{"formula": "monoclinic HfO2", "sg": "No. 14", "case": "vacancy–F defect pair (v_Hf–F_O)", "xc": "r²SCAN", "remark": "the host may rearrange around F_O–v_Hf(-1); the host may rearrange around v_Hf(-2)", "binding energy (F_O• + v_Hf′′ → (F_O-v_Hf)′, positive means attraction) [eV]": 1.34}